Crystal	Symmetry	Functional	ρ [g/cm3]	Formation energy ΔE$_{cp}$ relative to the most competing phases [meV/atom]
rhombohedral YGeTe$_3$	R-3, no. 148	optB86b-vdW	5.46	48